PBEsol run on OSn2Sr6 [#164] finished: elastic constant C44 = 10.21 GPa, νH = 0.255, polycrystalline longitudinal elastic wave velocity vl = 3.473 km/s, transverse acoustic velocity vT in polycrystalline form = 1.992 km/s, elastic-constant Debye temperature TD = 210.0 K